Simulation summary

crystal	space group	case	method	remark	substitution energy [eV]
Ga3Al2As5	No. 8	substitutional P impurity at the As site (P_As) (site 5 of 5), 1 out of 15	MS2	doubtful: it includes the strain energy of another functional's geometry	-0.20
InAl4Sb5	Cm	Si substituting for Sb (site 2 of 5), 1 in 15	vdW-DF	doubtful: it includes the strain energy of another functional's geometry	1.04
Ta2W2Se5Te3	P3m1	As substituting for Se (site 2 of 5), 1 in 15	PET-OMAD-S (machine-learned potential)	doubtful: it includes the strain energy of another functional's geometry	1.48
ScHf5	No. 189	substitutional Zr impurity at the Sc site (Zr_Sc), 1 out of 6	DFT-PBEsol	-	0.04
Cu2ScGaO4	P-3m1	Ti substituting for Ga, 1 in 4	DFT-PBE	-	-2.25
4H-SiC	-	substitutional P impurity at the C site (P_C) (site 1 of 2), 1 out of 16	DFT-r2SCAN	doubtful: it includes the strain energy of another functional's geometry	3.14
Mg4AlSb	No. 166	substitutional Li impurity at the Mg site (Li_Mg) (10-fold site), 1 out of 16	DFT-PBEsol	-	-0.13
Al4Se3S	No. 156	substitutional As impurity at the S site (As_S), 1 out of 4	PBE+D3(BJ)	-	2.21
GeBiSb3Se7	No. 156	substitutional Sn impurity at the Sb site (Sn_Sb) (site 2 of 3), 1 out of 12	rVV10	-	-0.12
Cd3ZnS2Se2	No. 156	substitutional Mg impurity at the Zn site (Mg_Zn), 1 out of 4	DFT-PBEsol	-	-1.48
AlBSb2	No. 160	substitutional Si impurity at the B site (Si_B), 1 out of 7	revTPSS	doubtful: it includes the strain energy of another functional's geometry	-0.56
NbCo2	No. 227	substitutional Au impurity at the Co site (Au_Co), 1 out of 16	PET-OMat-S (machine-learned potential)	-	0.77